Calculated properties

SmAgPb in #186, p-type conduction
functional: r2SCAN + spin-orbit coupling
remark: The undoped crystal's own electrons and holes change the coefficient by 10 μV/K or more up to 10²⁰ per cm³ at 300 K, up to 10²⁰ at 600 K and up to 10²¹ at 900 K, and the second set's often at heavier doping and lower temperature too. Those values, of which some even have their sign reversed, hang on the overlap, and on giving electrons and holes the same relaxation time. r2SCAN can close a real gap. In the DFT code and without spin-orbit coupling, HSE06 gives these bands no gap
S at carrier concentration 1e+18 cm⁻³ and T = 600 K: -29 uV/K
S at carrier concentration 1e+19 cm⁻³ and T = 600 K: -29 uV/K
S at carrier concentration 1e+20 cm⁻³ and T = 600 K: -26 uV/K
S at carrier concentration 1e+21 cm⁻³ and T = 600 K: 24 uV/K

Ag2BiAlS4 in #31
functional: r2SCAN
low-frequency dielectric constant: 13.1

BaZn2Sb2 in #62
functional: r2SCAN+rVV10
vibrational free energy F_vib at T = 50 K: 19 meV per atom
vibrational free energy F_vib at T = 100 K: 12 meV per atom
vibrational free energy F_vib at T = 200 K: -16 meV per atom
vibrational free energy F_vib at T = 298 K: -56 meV per atom
vibrational free energy F_vib at T = 600 K: -224 meV per atom
vibrational free energy F_vib at T = 1000 K: -505 meV per atom

Ga2S3 (digallium trisulfide) in #166
functional: r2SCAN + spin-orbit coupling
remark: The undoped crystal's own electrons and holes change the coefficient by 10 μV/K or more up to 10¹⁹ per cm³ at 600 K and up to 10²⁰ at 900 K, and the second set's often at heavier doping and lower temperature too. Those values, of which some even have their sign reversed, hang on the gap, and on giving electrons and holes the same relaxation time. r2SCAN usually makes a gap too narrow. HSE06 gives these bands a gap of 1.01 eV
intrinsic Seebeck coefficient at 300 K: -446 uV/K
intrinsic Seebeck coefficient at 600 K: -241 uV/K
intrinsic Seebeck coefficient at 900 K: -171 uV/K